Computed values

[r2SCAN+rVV10] Mg4NiRh6Bi6 (space group Im-3m), (211) surface, no spin: work function φ = 4.1 eV
[DFT (PBEsol)] (010)-oriented AlTiCS2 surface (space group No. 63): work function φ = 6.0 eV
[DFT (r2SCAN)] (01-11)-oriented CoNi2 surface (space group No. 164): work function φ = 5.0 eV
[r2SCAN+rVV10] Pb2Sc7N6 (space group P63/mmc), (0001) surface: work function φ = 4.5 eV
[DFT (r2SCAN)] (100)-oriented Rh2TiAl surface (space group No. 139): work function φ = 4.5 eV
[DFT (r2SCAN)] (109)-oriented Rh3Cu2Al4 surface (space group No. 139): work function φ = 4.9 eV
[DFT (r2SCAN)] NbSi (space group Cmcm), (010) surface: work function φ = 4.6 eV
[DFT (r2SCAN)] spinel CoCr2O4 (space group Fd-3m), (100) surface: work function φ = 4.3 eV
[DFT (r2SCAN)] (103)-oriented LaPd2Sb2 surface (space group No. 129): work function φ = 4.1 eV
[DFT (r2SCAN)] (105)-oriented CaCu2Ga2 surface (space group No. 139): work function φ = 3.6 eV
[r2SCAN+rVV10] MgSb2 (space group Immm), (011) surface: work function φ = 4.6 eV
[DFT (r2SCAN)] Fe5Co2Al (space group Pmma), (001) surface: work function φ = 3.9 eV
[DFT (r2SCAN)] (001)-oriented Rb3GdHf2O4N2 surface (space group No. 12): work function φ = 1.6 eV
[DFT (r2SCAN)] (0001)-oriented Ta9N4 surface (space group No. 166): work function φ = 4.8 eV
[DFT (r2SCAN)] (001)-oriented SrCu9Al4 surface (space group No. 140): work function φ = 3.4 eV
[DFT (r2SCAN)] (11-20)-oriented Zr3Pt4 surface (space group No. 148): work function φ = 4.1 eV
[r2SCAN+rVV10] (211)-oriented Sm5Ag2Sb surface (space group No. 140): work function φ = 3.3 eV
[DFT (r2SCAN)] (101)-oriented Nb2B3 surface (space group No. 63): work function φ = 4.2 eV
[DFT (r2SCAN)] ZrTe (zirconium monotelluride) (space group No. 164), (0001) surface: work function φ = 4.8 eV
[DFT (r2SCAN)] (010)-oriented Zr2GeAs surface (space group No. 63): work function φ = 4.3 eV
[DFT (r2SCAN)] (0001)-oriented Tc3Co surface (space group No. 194), ISPIN = 1: work function φ = 4.8 eV
[DFT (r2SCAN)] (170)-oriented Ti2AuN surface (space group No. 63): work function φ = 3.8 eV
[DFT (r2SCAN)] Zr2VAl3 (space group Cmcm), (201) surface: work function φ = 4.1 eV
[DFT (r2SCAN)] (123)-oriented Sc6Ni5 surface (space group No. 71), ISPIN = 1: work function φ = 3.5 eV
[DFT (r2SCAN)] (0001)-oriented MgW2CN2 surface (space group No. 194): work function φ = 3.1 eV
[DFT (r2SCAN)] (113)-oriented Ta2NiOs3Rh2 surface (space group No. 115), ISPIN = 1: work function φ = 4.7 eV
[DFT (r2SCAN)] (110)-oriented WCo6Ga surface (space group No. 225): work function φ = 4.6 eV
[DFT (r2SCAN)] (001)-oriented Cu55Au4Si7 surface (space group No. 2): work function φ = 4.9 eV
[DFT (r2SCAN)] (20-21)-oriented ScCuGe surface (space group No. 189): work function φ = 4.0 eV
[r2SCAN+rVV10] (010)-oriented Sb2TeSe5 surface (space group No. 63): work function φ = 5.2 eV
[DFT (r2SCAN)] (210)-oriented LaCo2Al9 surface (space group No. 141), ISPIN = 1: work function φ = 4.1 eV
[DFT (r2SCAN)] (10-10)-oriented CaAl3 surface (space group No. 194): work function φ = 3.1 eV